{"compound": "the reaction MoO2(acac)2(g) + 3 H2O(g) → Mo(s) + 1/2 C2H4(g) + 9 HCHO(g)", "system": "acac: acetylacetonate", "method": "optB88-vdW//rev-vdW-DF2", "remark": "this method missed its lab check, putting depositions too far uphill", "electronic reaction energy [eV]": 11.89, "reaction free energy with each gas at 1 bar (200 °C) [eV]": 6.76, "reaction free energy with each gas at 1 bar (300 °C) [eV]": 5.86, "reaction free energy with each gas at 1 bar (400 °C) [eV]": 4.97}
{"compound": "the reaction Ru(PF3)5(g) + 15 chd(g) → Ru(s) + 15 C6H6(g) + 5 PH3(g) + 15 HF(g)", "system": "chd: 1,3-cyclohexadiene", "method": "rev-vdW-DF2", "remark": "this method missed its lab check, putting depositions too far uphill", "electronic reaction energy [eV]": 6.47, "reaction free energy with each gas at 1 bar (200 °C) [eV]": -8.00, "reaction free energy with each gas at 1 bar (300 °C) [eV]": -10.60, "reaction free energy with each gas at 1 bar (400 °C) [eV]": -13.22}